Ta3MoRu10Co2 in I4/mmm by BEEF-vdW (remark: doubtful: it includes the strain energy of another functional's geometry) => mixing energy relative to Ta2Ru5Co and Mo2Ru5Co in the P4/mmm structure -2.749 meV atom⁻¹